Computed values

[r2SCAN on HSE06 geometries] GaN (gallium nitride), Fe_Ga–S_N, charge +1, spin 5/2, about C3v symmetry, nucleus: Ga with 4 N at 1.93 to 1.96 Å, 2.92 Å from the atom with the most spin, mean of 3 alike (remark: the isotropic part lacks core polarization; in a test radical the isotropic part was over 25% off the all-electron value): isotropic ⁶⁹Ga hyperfine coupling a = 6.42 MHz, axial ⁶⁹Ga hyperfine coupling b (A∥ = a + 2b) = 1.14 MHz